dissociation of adsorbed Nb(CH₃O)₅ into adsorbed Nb(CH₃O)₄ and CH₃O on the Si-terminated NbSi₂(10-12) surface by harmonic transition-state theory on rev-vdW-DF2 (remark: this method missed its lab check on barriers; the saddle has no imaginary mode on a rigid slab) => log10 of the forward rate constant in s⁻¹ (200 °C) 12.1, log10 of the forward rate constant in s⁻¹ (300 °C) 12.3, log10 of the forward rate constant in s⁻¹ (400 °C) 12.4, log10 of the backward rate constant in s⁻¹ (300 °C, per site at unit coverages) 7.2, log10 of the reaction probability per collision from the gas (300 °C) 0.0
reaction star-C4* → CCC* + C* on Al/Co-terminated CoAl(110), star-C4: three bare carbon atoms around a fourth by harmonic transition-state theory on RPBE//rev-vdW-DF2 (remark: the program warned about an electronic state) => log10 of the forward rate constant in s⁻¹ (200 °C) 6.2, log10 of the forward rate constant in s⁻¹ (300 °C) 7.5, log10 of the forward rate constant in s⁻¹ (400 °C) 8.3, log10 of the backward rate constant in s⁻¹ (300 °C, per site at unit coverages) -3.3
dissociation of adsorbed Al(C₂H₅)₂F into adsorbed Al(C₂H₅)F and C₂H₅ on the Al-terminated Al₃Ta(110) surface by harmonic transition-state theory on r²SCAN+rVV10//rev-vdW-DF2 (remark: the same calculation in rev-vdW-DF2 missed its lab check on barriers) => log10 of the forward rate constant in s⁻¹ (200 °C) 10.1, log10 of the forward rate constant in s⁻¹ (300 °C) 10.8, log10 of the forward rate constant in s⁻¹ (400 °C) 11.4, log10 of the backward rate constant in s⁻¹ (300 °C, per site at unit coverages) 13.1, log10 of the reaction probability per collision from the gas (300 °C) 0.0
reaction CH3C* → CH3* + C* on Si-terminated TiSi(210) (axes b < c < a) by harmonic transition-state theory on RPBE//rev-vdW-DF2 => log10 of the forward rate constant in s⁻¹ (200 °C) -7.9, log10 of the forward rate constant in s⁻¹ (300 °C) -4.1, log10 of the forward rate constant in s⁻¹ (400 °C) -1.4
*CH₂CC + *O → *CHCC + *OH on Ni(111) by harmonic transition-state theory on r²SCAN+rVV10//rev-vdW-DF2 (remark: the same calculation in rev-vdW-DF2 missed its lab check on barriers) => log10 of the forward rate constant in s⁻¹ (200 °C, per site at unit coverages) 1.1, log10 of the forward rate constant in s⁻¹ (300 °C, per site at unit coverages) 3.2, log10 of the forward rate constant in s⁻¹ (400 °C, per site at unit coverages) 4.7, log10 of the backward rate constant in s⁻¹ (300 °C, per site at unit coverages) 5.3
the reaction HF* → F* + H* on Si-terminated MnP-type RhSi(011) (axes b < a < c) by harmonic transition-state theory on optB88-vdW//rev-vdW-DF2 (remark: the same calculation in rev-vdW-DF2 missed its lab check on barriers) => log10 of the forward rate constant in s⁻¹ (200 °C) 10.5, log10 of the forward rate constant in s⁻¹ (300 °C) 10.7, log10 of the forward rate constant in s⁻¹ (400 °C) 10.8, log10 of the backward rate constant in s⁻¹ (300 °C, per site at unit coverages) -2.8, log10 of the reaction probability per collision from the gas (300 °C) -0.6
the reaction Ti(CH2)* → Ti* + CH2* on Si-terminated C54-TiSi2(111) by harmonic transition-state theory on optB88-vdW//rev-vdW-DF2 (remark: the same calculation in rev-vdW-DF2 missed its lab check on barriers; the saddle has no imaginary mode on a rigid slab) => log10 of the forward rate constant in s⁻¹ (200 °C) 4.2, log10 of the forward rate constant in s⁻¹ (300 °C) 5.7, log10 of the forward rate constant in s⁻¹ (400 °C) 6.7, log10 of the backward rate constant in s⁻¹ (300 °C, per site at unit coverages) 8.4
surface reaction SiH₃SiH₂SiH₂(a) → SiH₂SiH₂(a) + SiH₃(a) on ZrSi₂(021) terminated by Si (cell with c < a < b) by harmonic transition-state theory on RPBE//rev-vdW-DF2 => log10 of the forward rate constant in s⁻¹ (200 °C) 8.2, log10 of the forward rate constant in s⁻¹ (300 °C) 9.0, log10 of the forward rate constant in s⁻¹ (400 °C) 9.6, log10 of the backward rate constant in s⁻¹ (300 °C, per site at unit coverages) -2.9
the reaction cyclo[C(C(C)(CH2))CH(O)CC(C)CHCH]* → CH2C(C)CCHCHC(C)CCHO* on Ru(0001) by harmonic transition-state theory on optB88-vdW//rev-vdW-DF2 (remark: the same calculation in rev-vdW-DF2 missed its lab check on barriers) => log10 of the forward rate constant in s⁻¹ (200 °C) 8.0, log10 of the forward rate constant in s⁻¹ (300 °C) 9.0, log10 of the forward rate constant in s⁻¹ (400 °C) 9.7, log10 of the backward rate constant in s⁻¹ (300 °C) 3.3
BBr₂* → BBr* + Br* on Mo(321) by harmonic transition-state theory on RPBE//rev-vdW-DF2 => log10 of the forward rate constant in s⁻¹ (200 °C) 12.3, log10 of the forward rate constant in s⁻¹ (300 °C) 12.3, log10 of the forward rate constant in s⁻¹ (400 °C) 12.4, log10 of the backward rate constant in s⁻¹ (300 °C, per site at unit coverages) -5.0
elementary step AlH₃Cl* + TiCl₃* → TiHCl₃* + AlH₂Cl* on Al-terminated Al₃Ti(110) by harmonic transition-state theory on optB88-vdW//rev-vdW-DF2 (remark: the same calculation in rev-vdW-DF2 missed its lab check on barriers; the saddle is only one stage's, and another may be higher; DFT didn't follow the whole path) => log10 of the forward rate constant in s⁻¹ (200 °C, per site at unit coverages) 7.0, log10 of the forward rate constant in s⁻¹ (300 °C, per site at unit coverages) 8.0, log10 of the forward rate constant in s⁻¹ (400 °C, per site at unit coverages) 8.7, log10 of the backward rate constant in s⁻¹ (300 °C, per site at unit coverages) 4.4
IrH(PF₃)₃* dissociation into IrH(PF₃)₂* and PF₃* on Ir(111) by harmonic transition-state theory on r²SCAN+rVV10//rev-vdW-DF2 (remark: the same calculation in rev-vdW-DF2 missed its lab check on barriers; the saddle is mainly another motion than the bond's breaking) => log10 of the forward rate constant in s⁻¹ (200 °C) 11.9, log10 of the forward rate constant in s⁻¹ (300 °C) 11.9, log10 of the forward rate constant in s⁻¹ (400 °C) 12.0, log10 of the backward rate constant in s⁻¹ (300 °C, per site at unit coverages) 6.1
dissociation of adsorbed HCO into adsorbed CH and O on Mo/N-terminated β-Mo₂N(001) by harmonic transition-state theory on r²SCAN+rVV10//rev-vdW-DF2 (remark: the same calculation in rev-vdW-DF2 missed its lab check on barriers) => log10 of the forward rate constant in s⁻¹ (200 °C) 0.4, log10 of the forward rate constant in s⁻¹ (300 °C) 2.6, log10 of the forward rate constant in s⁻¹ (400 °C) 4.2, log10 of the backward rate constant in s⁻¹ (300 °C, per site at unit coverages) -6.6
reaction Ni(iPr-amd)* + H* → Ni* + HiPr-amd* on Si-terminated NiSi2(111), HiPr-amd: N,N'-diisopropylacetamidine, iPr-amd: N,N'-diisopropylacetamidinate by harmonic transition-state theory on optB88-vdW//rev-vdW-DF2 (remark: the same calculation in rev-vdW-DF2 missed its lab check on barriers; a much lower path may exist) => log10 of the forward rate constant in s⁻¹ (200 °C, per site at unit coverages) -4.1, log10 of the forward rate constant in s⁻¹ (300 °C, per site at unit coverages) -1.1, log10 of the forward rate constant in s⁻¹ (400 °C, per site at unit coverages) 1.0, log10 of the backward rate constant in s⁻¹ (300 °C, per site at unit coverages) 6.1
reaction RhO(hfac)* → Rh(hfac)* + O* on Rh(111), hfac: hexafluoroacetylacetonate by harmonic transition-state theory on optB88-vdW//rev-vdW-DF2 (remark: the same calculation in rev-vdW-DF2 missed its lab check on barriers) => log10 of the forward rate constant in s⁻¹ (200 °C) 7.8, log10 of the forward rate constant in s⁻¹ (300 °C) 8.8, log10 of the forward rate constant in s⁻¹ (400 °C) 9.5, log10 of the backward rate constant in s⁻¹ (300 °C, per site at unit coverages) 9.7
CH₂CCH₂* → CH₂CCH* + H* on Cu(111) by harmonic transition-state theory on rev-vdW-DF2 (remark: this method missed its lab check on barriers) => log10 of the forward rate constant in s⁻¹ (200 °C) 3.4, log10 of the forward rate constant in s⁻¹ (300 °C) 5.1, log10 of the forward rate constant in s⁻¹ (400 °C) 6.4, log10 of the backward rate constant in s⁻¹ (300 °C, per site at unit coverages) 5.0, log10 of the reaction probability per collision from the gas (300 °C) -6.6
*CH₃CH₂CH₂ → *CH₃CH₂CH + *H on t-MoSi₂(112) (tetragonal phase, Si-terminated) by harmonic transition-state theory on r²SCAN+rVV10//rev-vdW-DF2 (remark: the same calculation in rev-vdW-DF2 missed its lab check on barriers; the barrier may be too low, as DFT didn't follow the whole path) => log10 of the forward rate constant in s⁻¹ (200 °C) -1.5, log10 of the forward rate constant in s⁻¹ (300 °C) 1.0, log10 of the forward rate constant in s⁻¹ (400 °C) 2.8, log10 of the backward rate constant in s⁻¹ (300 °C, per site at unit coverages) 3.7
CH₃OH* → CH₃* + OH* on Si-terminated PtSi(011) (b < a < c) by harmonic transition-state theory on r²SCAN+rVV10//rev-vdW-DF2 (remark: the same calculation in rev-vdW-DF2 missed its lab check on barriers) => log10 of the forward rate constant in s⁻¹ (200 °C) 6.3, log10 of the forward rate constant in s⁻¹ (300 °C) 7.6, log10 of the forward rate constant in s⁻¹ (400 °C) 8.5, log10 of the backward rate constant in s⁻¹ (300 °C, per site at unit coverages) -17.0, log10 of the reaction probability per collision from the gas (300 °C) -0.4
CHCCHCHC* → CHCCH* + CHC* on the N-terminated ε-TaN(10-11) surface by harmonic transition-state theory on rev-vdW-DF2 (remark: this method missed its lab check on barriers; the barrier may be far too high, as the path may not begin at the reactant's lowest pose) => log10 of the forward rate constant in s⁻¹ (200 °C) -0.7, log10 of the forward rate constant in s⁻¹ (300 °C) 1.7, log10 of the forward rate constant in s⁻¹ (400 °C) 3.4, log10 of the backward rate constant in s⁻¹ (300 °C, per site at unit coverages) -1.5
reaction Al(EtCp)* → Al* + (EtCp)* on Al-terminated RuAl(100) by harmonic transition-state theory on rev-vdW-DF2 (remark: this method missed its lab check on barriers; DFT didn't follow the whole path) => log10 of the forward rate constant in s⁻¹ (200 °C) 9.9, log10 of the forward rate constant in s⁻¹ (300 °C) 10.2, log10 of the forward rate constant in s⁻¹ (400 °C) 10.4, log10 of the backward rate constant in s⁻¹ (300 °C, per site at unit coverages) 6.6, log10 of the reaction probability per collision from the gas (300 °C) -0.1
reaction (EtCp)* → cyclo[C(CHCH3)CHCHCHCH]* + H* on Al/Ni-terminated NiAl(110) by harmonic transition-state theory on RPBE//rev-vdW-DF2 => log10 of the forward rate constant in s⁻¹ (200 °C) 4.4, log10 of the forward rate constant in s⁻¹ (300 °C) 5.9, log10 of the forward rate constant in s⁻¹ (400 °C) 6.9, log10 of the backward rate constant in s⁻¹ (300 °C, per site at unit coverages) 8.9
the reaction SiF3CH3* → SiF2CH3* + F* on W(110) by harmonic transition-state theory on rev-vdW-DF2 (remark: this method missed its lab check on barriers; DFT didn't follow the whole path) => log10 of the forward rate constant in s⁻¹ (200 °C) 8.5, log10 of the forward rate constant in s⁻¹ (300 °C) 9.1, log10 of the forward rate constant in s⁻¹ (400 °C) 9.4, log10 of the backward rate constant in s⁻¹ (300 °C, per site at unit coverages) 4.3, log10 of the reaction probability per collision from the gas (300 °C) -4.0
reaction Ti(N(CH3)2)2CpN* + H* → Ti(N(CH3)2)CpN* + HN(CH3)2* on N/Ti-terminated TiN(100) by harmonic transition-state theory on rev-vdW-DF2 (remark: this method missed its lab check on barriers) => log10 of the forward rate constant in s⁻¹ (200 °C, per site at unit coverages) 3.7, log10 of the forward rate constant in s⁻¹ (300 °C, per site at unit coverages) 5.4, log10 of the forward rate constant in s⁻¹ (400 °C, per site at unit coverages) 6.6, log10 of the backward rate constant in s⁻¹ (300 °C, per site at unit coverages) -4.1
surface reaction CH₃C_ads → CH₃_ads + C_ads over Pt(111) by harmonic transition-state theory on optB88-vdW//rev-vdW-DF2 (remark: the same calculation in rev-vdW-DF2 missed its lab check on barriers) => log10 of the forward rate constant in s⁻¹ (200 °C) -6.3, log10 of the forward rate constant in s⁻¹ (300 °C) -2.9, log10 of the forward rate constant in s⁻¹ (400 °C) -0.5, log10 of the backward rate constant in s⁻¹ (300 °C, per site at unit coverages) 3.9